First-principles data

[r2SCAN meta-GGA] ordered Cs₁.₅Rb₀.₅Te (space group No. 115), in the Cs₃RbSe₂ lattice: mean nearest-neighbour distance = 3.609 Å, average of the 8 shortest interatomic distances from the Te site = 3.621 Å
[r2SCAN meta-GGA] CaAuAgGe₂ (space group No. 119), in the CaAuCuGe₂ lattice: mean nearest-neighbour distance = 2.607 Å, average of the 4 shortest interatomic distances from the Ag site = 2.567 Å
[r2SCAN meta-GGA] Ba₁₀CaLa (space group No. 139), (100) biaxial strain, ε∥ = +2%, ε⊥ = 0: mean nearest-neighbour distance = 4.250 Å, minimum first-shell distance around La = 4.115 Å, largest La–ligand distance in the first coordination shell = 4.177 Å
[HSE06 hybrid DFT] Ag2TeI4 (space group I4/m), +1.6% biaxial strain in the (100) plane, other dimensions held: mean nearest-neighbour distance = 2.900 Å, minimum first-shell distance around Ag = 2.888 Å, largest Ag–ligand distance in the first coordination shell = 2.889 Å